Calculated properties

At the optPBE-vdW level, a neutral vacant silver site (Va_Ag) in RbKAgP [Amm2, no. 38] (pure-element reservoirs, 32-atom supercell) (remark: doubtful: it includes the strain energy of another functional's geometry) shows a formation energy of 1.43 eV.
At the GGA-PBEsol level, a neutral Rh-on-Ga antisite in RuRhGa2 [P4/mmm] (32-atom cell, from the pure elements) shows a formation energy of 1.84 eV.
At the r²SCAN level, a neutral vacant nitrogen site (Va_N) (site 1 of 5) in Hf5TiCN5 [Pm, no. 6] (pure-element reservoirs, 24-atom supercell) (remark: doubtful) shows a formation energy of 3.39 eV.
At the HSE level, a neutral Sc vacancy (8-fold site) in Sc5Ir3 [P63/mcm] (32-atom cell, Ir-rich) (remark: doubtful: it includes the strain energy of another functional's geometry) shows a formation energy of 0.49 eV.
At the MACE-MPA-0 (machine-learned potential) level, a neutral vacant gallium site (Va_Ga) in Ca5MgGa2 [Fmmm, no. 69] (pure-element reservoirs, 32-atom supercell) shows a formation energy of 1.35 eV.
According to rVV10, a neutral selenium-on-platinum antisite defect (Se_Pt) (site 2 of 3) in VPt3Se8 [P2/m, no. 10] (pure-element reservoirs, 24-atom supercell) has a formation energy of 1.67 eV.
At the SCAN+rVV10 level, a neutral Au-on-Ag antisite (site 3 of 3) in Au4Ag3Bi [Pmma] (32-atom cell, from the pure elements) (remark: doubtful: it includes the strain energy of another functional's geometry) shows a formation energy of -0.08 eV.
According to GGA-PBEsol, a neutral vacant antimony site (Va_Sb) (site 1 of 2) in Ga7P2As3Sb2 [P1, no. 1] (pure-element reservoirs, 28-atom supercell) has a formation energy of 2.47 eV.
At the HSE level, a neutral Mo-on-Nb antisite in Ta2NbMo3 [P4/mmm] (24-atom cell, from the pure elements) (remark: doubtful: it includes the strain energy of another functional's geometry) shows a formation energy of 0.05 eV.
According to PET-MAD-S 1.6 (machine-learned potential), the neutral zinc self-interstitial (Zn_i) in La2Ru2Zn [C2/m, no. 12] (pure-element reservoirs, 30-atom supercell) has a formation energy of 0.94 eV.
At the PET-OMAD-S (machine-learned potential) level, a neutral Al-on-Sc antisite in Sc2Ga2Al [P4/mbm] (30-atom cell, from the pure elements) shows a formation energy of 1.81 eV.
According to SOGGA, a neutral vacant ruthenium site (Va_Ru) (11-fold site) in ZrRu6P4 [P-6m2, no. 187] (pure-element reservoirs, 33-atom supercell) (remark: doubtful: it includes the strain energy of another functional's geometry) has a formation energy of 2.08 eV.